Computed values

Si₂CGe (100) surface (Pmn2₁, no. 31), 5.1 Å thick / DFT (r2SCAN) / work function φ 4.99 eV
Co3Al4 (C2/m), (001) surface, 4.5 Å film / DFT-PBEsol / work function φ 4.27 eV
YCI, tellurium at the iodine position in a sheet, site fraction 1/8 / AM05 (remark: doubtful) / work function φ 4.18 eV
TiSSe, neutral vacant selenium site in a sheet, supercell of 36 atoms / DFT-PBE (remark: doubtful) / work function φ 5.24 eV